Calculated properties

With DFT-r2SCAN, we obtain for Nd3RuO7 (Amm2) a mean phonon frequency (Nd) of 136 cm-1, a mean phonon frequency (Ru) of 259 cm-1 and a mean phonon frequency (O) of 401 cm-1.
Calculations on free carriers (electrons) in YWN$_{3}$ (P2$_{1}$/m) with r2SCAN + SOC yield a Seebeck coefficient at 900 K (doping 1e+18 per cm³) of -594 μV/K, a Seebeck coefficient at 900 K (doping 1e+19 per cm³) of -396 μV/K, a Seebeck coefficient at 900 K (doping 1e+20 per cm³) of -207 μV/K and a Seebeck coefficient at 900 K (doping 1e+21 per cm³) of -65 μV/K.